DFT results

Bi3GaSe6 in Cmc21 by r²SCAN+rVV10 → number of electrons in occupied 4p states per Se atom 4.5, occupied Se 4p band center relative to the valence band maximum -2.07 eV
RbNaSeO3 in P-3m1 by r2SCAN → number of electrons in occupied 4p states per Rb atom 6.0, occupied Rb 4p band center relative to the valence band maximum -8.93 eV, number of electrons in occupied 4p states per Se atom 2.2, occupied Se 4p band center relative to the valence band maximum -4.47 eV, number of electrons in occupied 2p states per O atom 5.0, occupied O 2p band center relative to the valence band maximum -2.03 eV
Ba7Sc6Al2O19 in P63/mmc by r2SCAN → number of electrons in occupied 2p states per O atom 5.2, occupied O 2p band center relative to the valence band maximum -1.71 eV
Hf6RuSi2 in P-62m by r2SCAN → number of electrons in occupied 5d states per Hf atom 3.0, centre of gravity of the occupied Hf 5d states with respect to the Fermi energy -1.96 eV, number of electrons in occupied 4d states per Ru atom 7.4, centre of gravity of the occupied Ru 4d states with respect to the Fermi energy -2.90 eV, number of electrons in occupied 3p states per Si atom 3.0, centre of gravity of the occupied Si 3p states with respect to the Fermi energy -2.96 eV
MgNi3P2 in C2/m by r2SCAN → number of electrons in occupied 3d states per Ni atom 8.9, centre of gravity of the occupied Ni 3d states with respect to the Fermi energy -2.54 eV, number of electrons in occupied 3p states per P atom 4.1, centre of gravity of the occupied P 3p states with respect to the Fermi energy -5.15 eV
KLiAgCl3 in P21/m by r²SCAN+rVV10 → number of electrons in occupied 3p states per K atom 6.0, occupied K 3p band center relative to the valence band maximum -12.11 eV, number of electrons in occupied 4d states per Ag atom 9.9, occupied Ag 4d band center relative to the valence band maximum -1.77 eV, number of electrons in occupied 3p states per Cl atom 5.7, occupied Cl 3p band center relative to the valence band maximum -2.17 eV
CuFeCrO4 in P4122 by r²SCAN+U → number of electrons in occupied 3d states per Cu atom 9.2, occupied Cu 3d band center relative to the valence band maximum -3.67 eV, number of electrons in occupied 3d states per Fe atom 5.7, occupied Fe 3d band center relative to the valence band maximum -5.76 eV, number of electrons in occupied 3d states per Cr atom 4.1, occupied Cr 3d band center relative to the valence band maximum -2.21 eV
AlGe in Imm2 by r2SCAN → number of electrons in occupied 3p states per Al atom 1.8, centre of gravity of the occupied Al 3p states with respect to the Fermi energy -4.15 eV, number of electrons in occupied 4s states per Ge atom 1.3, centre of gravity of the occupied Ge 4s states with respect to the Fermi energy -8.52 eV, number of electrons in occupied 4p states per Ge atom 2.9, centre of gravity of the occupied Ge 4p states with respect to the Fermi energy -2.84 eV